First-principles data

rev-vdW-DF2 run on Ta(NH2)F5* decomposition to TaF5* and NH2* over the N-terminated (10-11) facet of epsilon-TaN (remark: the barrier may be far too high, as the path may not begin at the reactant's lowest pose) finished: Ta-N distance in the transition state (breaking bond) = 3.09 Å, magnitude of the transition state's imaginary frequency (rigid slab) = 157 cm-1, net Bader charge on the adsorbate in the transition state = -0.93 e, zero-point correction to the forward barrier = -0.07 eV